First-principles data

- monoclinic F₉PdPt₂ (C2): DFT-r2SCAN elastic constant (C11) 54.0 GPa, elastic constant (C12) 5.4 GPa, elastic constant (C13) 38.5 GPa, elastic constant (C22) 24.2 GPa, elastic constant (C23) 14.1 GPa, elastic constant (C33) 77.4 GPa
- monoclinic IrSi₂Zr₂ (C2/m): DFT-r2SCAN formation energy -1.07 eV/atom
- tetragonal NiPtTa₂ (P4mm): DFT-r2SCAN formation energy -0.47 eV/atom
- orthorhombic AgCuGe₂Te₄ (Fmm2): r²SCAN+rVV10 volume 28.5 Å³/atom
- tetragonal Ga₄La₂MgZn₃ (P-4m2): DFT-r2SCAN reflectance (450 nm) 57 %, reflectance (550 nm) 56 %, reflectance (633 nm) 59 %, reflectance (650 nm) 59 %
- orthorhombic C₈H₈Cl₂N₄Zn (Ccce): DFT-HSE06 calculated band gap 3.60 eV
- Na4Rh3IrSe8 (R-3m): DFT-r2SCAN volume 20.4 Å³/atom
- orthorhombic Br₂Tl (Pnna): r²SCAN+rVV10 elastic constant (C11) 26.9 GPa, elastic constant (C12) 12.0 GPa, elastic constant (C13) 13.6 GPa, elastic constant (C22) 20.7 GPa, elastic constant (C23) 10.6 GPa, elastic constant (C33) 26.4 GPa